Computed values

* Sr₃GaN₃ [No. 176], Gaᵢ center: r2SCAN with HSE06 band edges (remark: further charges may be stable) PL FWHM (300 K, electron capture, initial charge +2) 0.32 eV
* Sc₈C₄N [No. 166]: DFT (r2SCAN) formation energy per atom -0.81 eV/atom